Simulation summary

* monoclinic F4 Mg1 Sr1 in No. 4: r2SCAN shear modulus 37 GPa, elastic modulus (E) 96 GPa